{"compound": "clean Cu(111)", "system": "ordered monolayer of the amine C6H7N (R-NH2 → RNH2*, R = phenyl), 5.21 molecules per nm², 2 per cell", "method": "rev-vdW-DF2", "remark": "this kind of calculation missed its lab check; such tilts were far too large; not every molecule is bonded to the surface", "average chain tilt angle with respect to the surface normal [degrees]": 30.5}